InGaZnO4 with an amorphous structure, O atom (bonded to 4 In; 3.72 Å from the defect) at an O vacancy holding two H (charge 0; as two H on metals; the missing O was bonded to 3 In and 1 Zn; nearest metals In at 2.1 Å, In at 2.3 Å, Zn at 2.3 Å, In at 2.4 Å and Zn at 2.9 Å)
functional: LAK on r2SCAN geometries
remark: such values missed their lab check; a learned potential made the glass; includes a lasting rearrangement of the glass
¹⁷O quadrupolar coupling constant C_Q: -1.12 MHz